strontium-doped ZnO, hexagonal BN-like polymorph with planarity enforced, 16.7% cation-site doping, stress-free, Zn₄₀Sr₈O₄₈ SQS supercell, one configuration by HSE06 on r²SCAN+rVV10 geometries (remark: this method missed its lab check) -> calculated band gap (counting any defect levels) 2.83 eV
wurtzite Al0.67Sc0.33N with B on 8.33% of the cation sites, (0001) film at -3% biaxial strain, one quasi-random Al28Sc16B4N48 cell by DFT-r2SCAN (remark: the same calculation in HSE06 missed its lab check) -> calculated band gap (counting any defect levels) 2.99 eV